Calculated properties

C22H12N2O2S (space group P-1), at 1 GPa | rVV10 | longest distance from O to its first shell of neighbours: 1.457 Å | change in volume: -5.746 %
GaBPAs (space group R3m) | optB88-vdW | volume: 17.8 Å³/atom
orthorhombic CaVO3 (space group Pnma), at 2 GPa | r²SCAN | density of states within about 0.4 eV of the Fermi level: 0.364 states/eV per atom | spin polarisation near the Fermi level: 91.07 % | largest spin moment on one atom: 1.018 μB
stannite Cu2ZnGeS4 (space group I-42m), +4.5% shear strain between [001] and [100] | revPBE0 | theoretical band gap: 2.36 eV [measured: unstrained Cu2ZnGeS4 (stannite, I-42m): band gap 2.25 eV (300 K, direct)]
In5AlP4Sb2 (space group Cm), +0.5% uniaxial strain along [010] | GGA-PBEsol | energy relative to the unstrained cell: 0.161 meV/atom | uniaxial stress, positive in tension: 0.387 GPa
bcc Ar (space group Im-3m), at 2 GPa | r2SCAN+D3(BJ) | volume: 29.2 Å³/atom
Ba4AlInSn2Sb2 (space group Pm) | GGA-PBEsol | volume: 35.8 Å³/atom
TiVO3 (space group Pm-3m) | PET-OMat-S (machine-learned potential) (remark: not the ground state) | shear modulus (Hill average): 48.10 GPa | Young's modulus (Hill average): 133.5 GPa | elastic constant C11: 258.8 GPa | elastic constant C12: 159.5 GPa | elastic constant C13: 175.1 GPa | elastic constant C33: 240.8 GPa
SrMoSe4 (space group I4_1/amd) | PET-OMAD-S (machine-learned potential) (remark: without LO-TO splitting) | highest zone-center phonon: 359 cm-1
TiMo2 (space group Fd-3m) | vdW-DF-C09 | density of states within about 0.2 eV of the Fermi level: 0.576 states/eV per atom
KCdInCl6 (space group P312) | HSE06 (remark: doubtful: it includes the strain energy of another functional's geometry) | formation energy: -1.44 eV/atom
pyrochlore-type indium disilicate, +3.6% shear strain between [001] and [110] | GGA-PBEsol (remark: doubtful) | hole mass (harmonic mean over directions): 1.628 m_e
TiCr2RuC2 (space group P63/mmc) | GGA-PBEsol | density: 7.484 g/cm³ | mean distance to the nearest neighbour: 2.079 Å | lattice constant a: 2.831 Å | lattice constant c: 17.71 Å | mean distance from the Ru site to its 12 nearest neighbours: 2.728 Å
h-boron nitride, -3.6% uniaxial strain along [1-100], other dimensions held | r2SCAN+rVV10 | energy relative to the unstrained cell: 35.48 meV/atom | uniaxial stress, positive in tension: -36.21 GPa
HfTa3C3Si (space group R3m) | r²SCAN | formation energy: -0.69 eV/atom
In4NAs2Sb (space group R3m), -2% uniaxial strain along [0001] | GGA-PBEsol | volume: 26.0 Å³/atom
SrFeRhAs2 (space group F222), F222 order | r²SCAN | formation energy: -0.68 eV/atom
GeH3BCl5AsSi (space group P2_1/m), at 1 GPa | r2SCAN+rVV10 (remark: doubtful) | hole mass (harmonic mean over directions): 1.620 m_e
HfZrGe2O8 (space group P-42m) | WC | volume: 10.5 Å³/atom
MgZnGa (space group I4mm) | LDA (remark: doubtful) | mean Fermi velocity: 11.53 10⁵ m/s
PbSb2O6 (space group P-31m), -4.5% biaxial strain in the (0001) plane | r²SCAN | electron effective mass: 0.37 m_e
Ba3GeTe4 (space group P4/mmm) | B3LYP | theoretical band gap: 1.84 eV
In5Ga2Sb7 (space group R3m) | SG4 (remark: without LO-TO splitting) | highest zone-center phonon: 203 cm-1
Eu4MgIn3 (space group R-3m) | PET-OMat-S (machine-learned potential) | bulk modulus: 31 GPa
Rb2LiAuH6 (space group I4/mmm), -0.5% uniaxial strain along [100] | GLLB-SC (remark: doubtful) | hole mass (harmonic mean over directions): 1.176 m_e
C16H14IN3Te2 (space group P1) | r2SCAN+D3(BJ) | formation energy: 0.06 eV/atom
CaSe (calcium selenide) (space group P6_3/mmc) | GW (G0W0 from HSE06) | theoretical smallest direct gap: 3.468 eV [measured: CaSe (phase not stated): smallest direct gap 4.9 eV (2 K, at X)]
beta-MnO2 (space group P42/mnm) | HISS | magnetic moment: 0.00 μB/atom
Cd3Hg5O8 (space group P1), at 6 GPa | r2SCAN+D3(BJ) (remark: doubtful) | hole mass (harmonic mean over directions): 1.204 m_e
NbNi4 (space group R-3m) | BEEF-vdW | magnetic moment: 0.35 μB/atom
alpha-lead(II) oxide (space group P4/nmm), +2.25% shear strain between [100] and [001] | HSE06 | theoretical band gap: 1.89 eV [measured: unstrained PbO (α-PbO litharge, tetragonal, P4/nmm): band gap 1.92 eV]
TlTe2 (space group C2/m) | GGA-PBEsol | density of states within about 0.2 eV of the Fermi level: 0.167 states/eV per atom